First-principles data

compound & space group & method & average volume per atom [A^3/atom] \\
\hline
BaAgZn2 & No. 160 & HSE & 26.7 \\
Sc2S2Se & R-3m & r2SCAN+D3(BJ) & 22.2 \\